Simulation summary

Rh$_{2}$CaSrGe$_{2}$ (space group P4mm, No. 99) by PET-OMat-S (machine-learned potential) -> formation energy -0.71 eV per atom
ZrAuIn (space group P-6m2) by rev-vdW-DF2 (remark: doubtful: the cell's symmetry or starting geometry may have kept it from a lower structure) -> formation energy -0.42 eV per atom
Na$_{4}$Fr$_{4}$Te$_{3}$Se (space group I4mm, No. 107) by DFT-r2SCAN -> formation energy -1.21 eV per atom
GaCo$_{7}$ (space group Fm-3m, No. 225) by DFT-HSE06 -> formation energy -0.18 eV per atom
GeSc$_{2}$Te$_{4}$ (space group R-3m, No. 166) by DFT (LDA) -> formation energy -0.90 eV per atom
Ni$_{4}$Mn$_{3}$Co (space group P4/mmm, No. 123) by MACE-MPA-0 (machine-learned potential) (remark: not the ground state) -> formation energy -0.01 eV per atom
InV$_{3}$O$_{6}$ (space group R3, No. 146) by DFT-HSE06 -> formation energy -2.45 eV per atom
In$_{3}$Hg$_{3}$AsP$_{2}$Se$_{3}$ (space group Cm, No. 8) by DFT-r2SCAN -> formation energy -0.34 eV per atom
IrSc$_{2}$Mg (space group Fm-3m, No. 225) by PET-OMAD-S (machine-learned potential) -> formation energy -0.56 eV per atom
PtRuZrSc (space group F-43m, No. 216) by MS-B86bl -> formation energy -0.86 eV per atom
Mg2Zn4S3Se3 (space group P2/m) by r²SCAN+D3(BJ) (remark: doubtful: it includes the strain energy of another functional's geometry) -> formation energy -0.93 eV per atom
LuSc2InN4 (space group I4/mmm) by LAK (remark: doubtful: it includes the strain energy of another functional's geometry) -> formation energy -1.48 eV per atom
AlAgGeSe$_{3}$S (space group P1, No. 1) by MACE-MPA-0 (machine-learned potential) -> formation energy -0.50 eV per atom
GaAlTe3 (space group Cmc21) by vdW-DF2 -> formation energy -0.35 eV per atom
HfSi$_{2}$C$_{3}$ (space group Pmm2, No. 25) by DFT-HSE06 -> formation energy -0.10 eV per atom
Na2GeBrCl3 (space group Amm2) by DFT-PBEsol -> formation energy -1.39 eV per atom
Al$_{5}$Ag$_{3}$ (space group P-6m2, No. 187) by DFT-HSE06 -> formation energy 0.00 eV per atom
Zn$_{2}$Ba (space group P6/mmm, No. 191) by vdW-DF3-opt2 (remark: doubtful: it includes the strain energy of another functional's geometry) -> formation energy -0.23 eV per atom
BeCdSSe (space group Cm, No. 8) by PET-OMat-S (machine-learned potential) -> formation energy -0.66 eV per atom
Ga$_{2}$In$_{2}$BAs$_{5}$ (space group I-4m2, No. 119) by LAK (remark: doubtful: it includes the strain energy of another functional's geometry) -> formation energy -0.19 eV per atom
Sr$_{2}$RaSe$_{3}$ (space group P-3m1, No. 164) by vdW-DF2 -> formation energy -2.15 eV per atom
BaRbSb (space group P6$_{3}$/mmc, No. 194) by DFT-r2SCAN -> formation energy -0.78 eV per atom
SrCdZn2Sn (space group Imm2) by DFT (LDA) -> formation energy -0.31 eV per atom
Nb$_{2}$ZrCaB$_{8}$ (space group Immm, No. 71) by BEEF-vdW -> formation energy -0.71 eV per atom
NiYAs (space group P6$_{3}$/mmc, No. 194) by TPSS -> formation energy -1.08 eV per atom
HgBeS$_{2}$ (space group Pmc2$_{1}$, No. 26) by r²SCAN+SOC -> formation energy -0.69 eV per atom
In$_{2}$Au$_{2}$Lu (space group I4/mmm, No. 139) by DFT-r2SCAN -> formation energy -0.48 eV per atom
CaSrNBr (space group R-3m, No. 166) by DFT (LDA) -> formation energy -1.92 eV per atom
In$_{2}$ZnLaAg (space group I-4m2, No. 119) by DFT-r2SCAN -> formation energy -0.41 eV per atom
Pt$_{8}$Sc (space group I4/mmm, No. 139) by SevenNet-0 (machine-learned potential) -> formation energy -0.45 eV per atom
Al$_{2}$GaInSb$_{4}$ (space group P-4m2, No. 115) by PET-OMAD-S (machine-learned potential) -> formation energy -0.10 eV per atom
Sc3ZrSb2 (space group P-4m2) by PET-MAD-S 1.6 (machine-learned potential) -> formation energy -0.86 eV per atom